formula, space group, functional, result
CaHf2N4Zn, "Cm, #8", DFT (r2SCAN), mass density 8.64 g/cm^3; decomposition energy (negative if stable) 10 meV atom⁻¹; cohesive energy of the solid 5.92 eV per atom
Cl4NiPd, "P2/m, #10", r2SCAN+U, modulus of elasticity in shear 11 GPa; Young's modulus of elasticity 28 GPa